First-principles data

DFT (r2SCAN) gives CoPd2 (C2/m) (spins alternating (010) planes) a density of 10.71 g cm⁻³ and a nearest-neighbor distance averaged over all atoms of 2.591 Å.
N12-SX gives titanium tin platinum phosphide (TiSnPt10P2) (I4/mmm) a calculated energy band gap of 0.00 eV.
Measurements on As2Se3 (phase not stated) at ambient pressure find an optical gap of 1.78 eV (single crystal, 298 K, photon energy where absorption coefficient is 100 cm-1). GLLB-SC gives As2Se3 (arsenic triselenide) (C2/m) (at a pressure of 3 GPa) a calculated energy band gap of 0.90 eV.
DFT (LDA) gives AsGeS3 (C2/m) (in the unit cell of SiAsS3) a hole effective mass (harmonic mean over directions) of 0.999 m0.
PBEsol+D3 predicts that C18H16S2 (P21/c) (at 4.5 GPa) has an average electron effective mass of 2.32 m0.
AM05+SOC predicts that NbRuCoGa (F-43m) (on the lattice of NbRuCoAl) has a density of electronic states g(E) within roughly 0.2 eV on either side of the Fermi level of 0.627 states/eV per atom, a maximum spin magnetic moment on a single atom of 0.822 Bohr magnetons and a magnitude of the largest atomic orbital magnetic moment of 0.026 Bohr magnetons.
DFT (LDA) predicts that WP (tungsten phosphide) (I4_1md) (remark: doubtful: it includes the strain energy of another functional's geometry) has a total energy with respect to the Pnma structure of 8.27 meV atom⁻¹.
r2SCAN+D3(BJ) predicts that In3Ga5Se5S3 (P3m1) has a hole effective mass (harmonic mean over directions) of 0.383 m0.
DFT-PBEsol predicts that K2S3 (potassium trisulfide) (Cmc2_1) (+1.6% uniaxial strain parallel to [100]) has a lowest zone-center optical phonon frequency (negative if imaginary) of 62.15 1/cm, a mean electronic dielectric constant ε∞ of 4.331 and a directionally averaged long-wavelength refractive index of 2.081.
vdW-DF-C09 predicts that cesium indium iodide (CsInI3) (R-3) (under biaxial strain of +1.5% in the (0001) plane, other dimensions fixed) has a calculated energy band gap of 0.00 eV.
rMS-RPBEl gives Se7Ta2TeTi2 (Pm) a density of electronic states g(E) within roughly 0.4 eV on either side of the Fermi level of 0.429 states/eV per atom.
DFT (r2SCAN) gives Cu6AlSn intermetallic (P-6m2) a calculated energy band gap of 0.00 eV.